{"formula": "the gas-phase dissociation WF5(OEt)⁺ → WF4(OEt)⁺ + F", "xc": "ωB97M-V//ωB97X-D3(BJ)", "remark": "not checked against measurements; the ion is at best metastable", "0 K dissociation energy [eV]": 1.92}
{"formula": "the gas-phase dissociation EtSH⁻ (in loosely held pieces) → C2H5 + SH⁻", "case": "parent molecule: ethanethiol", "xc": "ωB97M-V//ωB97X-D3(BJ)", "remark": "not checked against measurements; the ion is at best metastable", "0 K dissociation energy [eV]": 0.18}
{"formula": "gas-phase dissociation 2-C4F8⁻ → CF3CFCFCF2 + F⁻", "case": "parent molecule: (E)-octafluoro-2-butene", "xc": "ωB97M-V//ωB97X-D3(BJ)", "remark": "not checked against measurements; the ion is twisted about the double bond", "0 K dissociation energy [eV]": 2.39}
{"formula": "the gas-phase dissociation MoMe(CO)3⁺ → Mo(CO)3 + CH3⁺", "xc": "ωB97M-V//ωB97X-D3(BJ)", "remark": "not checked against measurements", "0 K dissociation energy [eV]": 4.37}
{"formula": "gas-phase dissociation InMe(PH3)⁺ → InMe + PH3⁺", "xc": "ωB97M-V//ωB97X-D3(BJ)", "remark": "not checked against measurements", "0 K dissociation energy [eV]": 3.11}
{"formula": "gas-phase dissociation MoCp(OH)⁺ → Mo(OH) + Cp⁺", "xc": "ωB97M-V//ωB97X-D3(BJ)", "remark": "not checked against measurements", "0 K dissociation energy [eV]": 6.23}
{"formula": "gas-phase dissociation ZnCl2(PH3)⁺ (in loosely held pieces) → ZnCl2⁺ + PH3", "xc": "ωB97M-V//ωB97X-D3(BJ)", "remark": "not checked against measurements; DFT may falsely share the charge between the ion's pieces", "0 K dissociation energy [eV]": 2.55}
{"formula": "the gas-phase dissociation NFCl⁻ (in loosely held pieces) → NF + Cl⁻", "xc": "ωB97M-V//ωB97X-D3(BJ)", "remark": "not checked against measurements; a ground state's spin is unsure", "0 K dissociation energy [eV]": 0.12}
{"formula": "loss of neutral HCHO from OCH2CF3⁻ to form CF3⁻ in the gas phase", "case": "parent molecule: 2,2,2-trifluoroethoxyl radical", "xc": "ωB97M-V//ωB97X-D3(BJ)", "remark": "not checked against measurements", "0 K dissociation energy [eV]": 1.52}
{"formula": "gas-phase dissociation HBr⁻ (in loosely held pieces) → Br⁻ + H", "xc": "ωB97M-V//ωB97X-D3(BJ)", "remark": "not checked against measurements; the ion is at best metastable", "0 K dissociation energy [eV]": 0.17}
{"formula": "gas-phase dissociation Al(OEt)2⁺ (rearranged) → Al(OEt)⁺ + OEt", "xc": "ωB97M-V//ωB97X-D3(BJ)", "remark": "not checked against measurements; a structure keeps a stray imaginary mode", "0 K dissociation energy [eV]": 4.69}
{"formula": "gas-phase dissociation NiF(dmap)⁺ → NiF + dmap⁺ (rearranged)", "case": "dmap: 1-dimethylamino-2-propoxo", "xc": "ωB97M-V//ωB97X-D3(BJ)", "remark": "not checked against measurements", "0 K dissociation energy [eV]": 0.85}
{"formula": "the gas-phase dissociation MgCl(NMe2)⁺ → Mg(NMe2)⁺ + Cl", "xc": "ωB97M-V//ωB97X-D3(BJ)", "remark": "not checked against measurements; a ground state's spin is unsure", "0 K dissociation energy [eV]": 4.17}
{"formula": "loss of neutral CO from Mo(C2H4)(CO)4⁻ to form Mo(C2H4)(CO)3⁻ in the gas phase", "xc": "ωB97M-V//ωB97X-D3(BJ)", "remark": "not checked against measurements", "0 K dissociation energy [eV]": 1.51}
{"formula": "gas-phase dissociation GeMeF2⁺ → GeMeF + F⁺", "xc": "ωB97M-V//ωB97X-D3(BJ)", "remark": "not checked against measurements", "0 K dissociation energy [eV]": 12.98}
{"formula": "the gas-phase dissociation GeHI3⁻ → GeHI2⁻ + I", "xc": "ωB97M-V//ωB97X-D3(BJ)", "remark": "not checked against measurements", "0 K dissociation energy [eV]": 1.29}
{"formula": "the gas-phase dissociation CF3CH2CF3⁺ → CF3CH2CF2 + F⁺", "case": "parent molecule: 1,1,1,3,3,3-hexafluoropropane", "xc": "ωB97M-V//ωB97X-D3(BJ)", "remark": "not checked against measurements", "0 K dissociation energy [eV]": 10.21}
{"formula": "dissociation of gaseous BiCl3⁺ into BiCl2 and Cl⁺", "xc": "ωB97M-V//ωB97X-D3(BJ)", "remark": "not checked against measurements", "0 K dissociation energy [eV]": 5.52}
{"formula": "IrBr2⁺ formation from gaseous IrOBr2⁺ by neutral loss of O", "xc": "ωB97M-V//ωB97X-D3(BJ)", "remark": "not checked against measurements; a ground state's spin is unsure", "0 K dissociation energy [eV]": 4.30}
{"formula": "gas-phase dissociation InMe2(OPh)⁻ → InMe2 + OPh⁻", "xc": "ωB97M-V//ωB97X-D3(BJ)", "remark": "not checked against measurements", "0 K dissociation energy [eV]": 1.60}
{"formula": "gas-phase reaction SiHFI2⁻ → SiHI2 + F⁻", "xc": "ωB97M-V//ωB97X-D3(BJ)", "remark": "not checked against measurements", "0 K dissociation energy [eV]": 4.15}
{"formula": "the gas-phase dissociation Mo(NtBu)2Cl2⁻ → Mo(NtBu)2Cl + Cl⁻", "xc": "ωB97M-V//ωB97X-D3(BJ)", "remark": "not checked against measurements", "0 K dissociation energy [eV]": 2.33}
{"formula": "the gas-phase dissociation Ru(CO)2(NH3)⁺ → Ru(CO)(NH3)⁺ + CO", "xc": "ωB97M-V//ωB97X-D3(BJ)", "remark": "not checked against measurements; unsure, as CCSD(T) disagrees; a ground state's spin is unsure", "0 K dissociation energy [eV]": 1.82}
{"formula": "gas-phase dissociation WF6(NMe3)⁺ (in loosely held pieces) → WF6 + NMe3⁺", "xc": "ωB97M-V//ωB97X-D3(BJ)", "remark": "not checked against measurements", "0 K dissociation energy [eV]": 0.24}